DFT results

Al-adjacent fourfold vacancy in the HfO₂ lattice at a Δμ(O) of −2.1 eV by HSE06 => energy depth of the first captured electron 1.69 eV, first-electron relaxation energy 1.42 eV, photoionization energy of the first trapped electron 3.11 eV